Within r2SCAN+rVV10, Bi3 La3 Y2 (space group P6_3/mcm, no. 193) (remark: with spin-orbit coupling) is found to have an energy relative to the most stable decomposition products of 54 meV/atom.
Within rev-vdW-DF2, Hg1 S2 Zr1 (space group R-3m, no. 166) (remark: with spin-orbit coupling) is found to have an energy relative to the most stable decomposition products of 33 meV/atom.